DFT results

r2SCAN+rVV10 run on P4/mmm SrNb4O6(001) on R-3m CuCrO2(1-102) (remark: this method failed a lab check: work of separation) finished: work per unit area to separate the interface into two free surfaces = 1.59 J/m2
r2SCAN+rVV10 run on fluorite-structured SrF2(111)/Pb(111) interface (remark: this method failed a lab check: a work of adhesion's change between two substrates) finished: reversible work per unit area to separate the interface into two free surfaces = 0.280 J/m2, W_adh (upper limit 2 × metal surface energy) = 0.280 J/m2, θ_c = 114 °